Computed values

Task: estimate the r2SCAN+rVV10 result for the etch reaction MgCl2(s) + HI(g) → MgClI(g) + HCl(g) of crystalline MgCl2 (R-3m).
Answer: overall reaction energy per atom removed 2.64 eV

Task: estimate the r2SCAN+rVV10 result for a polar o-phase (Pca21) HfO2 (101) film with 8 layers of metal ions and vacuum on both sides (ε_biaxial = +1.5%, 1 OH⁻(ads) on P+ and 1 H⁺(ads) on P− per cell of area 37 Å², polar axis ∥ [001]) (remark: not checked against measurements).
Answer: mean bond length in cation layer 1 (counted from the polarization's positive face) 2.086 Å, mean bond length in cation layer 2 (counted from the polarization's positive face) 2.117 Å, mean bond length in cation layer 3 (counted from the polarization's positive face) 2.139 Å, mean bond length in cation layer 4 (counted from the polarization's positive face) 2.139 Å, mean bond length in cation layer 5 (counted from the polarization's positive face) 2.141 Å and mean bond length in cation layer 6 (counted from the polarization's positive face) 2.138 Å

Task: estimate the BEEF-vdW on rescaled rev-vdW-DF2 geometries result for substitutional As at the Al site 2.5 Å below the Al/Sc-terminated Al3Sc(111) surface (remark: the same calculation in rev-vdW-DF2 missed its lab check on pure metals).
Answer: substitution energy (As taken from gaseous AsH3 minus 3/2 H2, Al returned to solid Al) -0.90 eV and segregation energy (from the like site 4.9 Å deep, negative if this site is favored) -0.28 eV

Task: estimate the r2SCAN+rVV10 result for a 5-layer stack of MoS2 in AbA BcB AbA BcB CaC stacking (stacking listed bottom to top, anions in uppercase) (remark: not checked against measurements).
Answer: interlayer binding energy (per interface) 22.13 meV/Å²

Q: What does r2SCAN+rVV10 give for a single S atom adsorbed on free-standing puckered GeS monolayer (remark: not checked against measurements)?
A: The formation energy when neutral (from α-S) is 0.07 eV, the formation energy when neutral (Ge-rich) is 0.39 eV and the formation energy when neutral (S-rich) is 0.07 eV.

Q: What does RPBE on rescaled r2SCAN geometries give for a free-standing (111) slab, 0.67 nm thick, of Ir (Fm-3m, cubic) (3 layers of atoms, upper face decorated with ordered chlorine adatoms at an areal density of 7.8 nm⁻²)?
A: The density of states at the Fermi level (per atom of the conductor) is 1.23 states/(eV atom).

Task: estimate the HSE06 result for O at an interstitial site in amorphous InGaZnO4 formed by cooling at 270 K/ps (peroxide-type site, coordination in charge state 0: O_a (Ga 1.95 Å, Zn 2.02 Å), O_b (Zn 1.95 Å, In 2.15 Å)) (remark: a learned potential made the glass; not checked against measurements, and a related check on crystals missed; a single hole may be bound too weakly; one site in one model).
Answer: transition level below conduction band (0/-1) 0.62 eV, transition level below conduction band (-1/-2) 1.36 eV, transition level above valence band (0/-1) 1.91 eV and transition level above valence band (-1/-2) 1.16 eV

Q: What does r2SCAN-D4//rev-vdW-DF2 give for solid Ga2(C2H6NO)2(Me)4 (C2H6NO has SMILES CN(C)[O-]) (molecular crystal, space group P21/c, 2 formula units per primitive cell) (remark: the same calculation in rev-vdW-DF2 missed its lab check on differences between like compounds; melting and decomposition are ignored; this method overstates metal-organics' vapor pressures, on average over tenfold)?
A: The log10 of the vapor pressure in Pa (25 °C) is 0.1, the log10 of the vapor pressure in Pa (75 °C) is 2.5, the log10 of the vapor pressure in Pa (125 °C) is 4.3 and the sublimation temperature at a vapor pressure of 1 Torr is 339 K.